{"formula": "LaGa3O3", "sg": "R3m", "xc": "DFT (r2SCAN)", "formation energy [eV per atom]": -1.87}
{"formula": "Y2Zn2Se5", "sg": "Pmn2_1", "xc": "r²SCAN+rVV10", "formation energy [eV per atom]": -1.54}
{"formula": "Cu5Co13O24", "sg": "I-4m2", "xc": "r²SCAN+U", "formation energy [eV per atom]": -1.13}
{"formula": "Eu3Cu2Se4", "sg": "C2/m", "xc": "DFT (r2SCAN)", "formation energy [eV per atom]": -1.52}